Calculated properties

crystal  space group  system  theory  result
trigonal Sr3SSe2  P-3m1  -0.5% [1-100] uniaxial strain  HISS  theoretical bandgap 3.48 eV
HfNiGe  P63mc  -  DFT-LDA  atomic volume 14.9 A^3/atom
Sc2HfCdC  P4/mmm  on the lattice of Sc2HfInC  r²SCAN  mean density of states in a window of roughly ±0.2 eV centred on EF 0.460 states/eV per atom
tetragonal NbRuCu2  P4/mmm  -  PET-MAD-S 1.6 (machine-learned potential)  lowest zone-centre optic mode frequency (negative when imaginary) 139.9 cm-1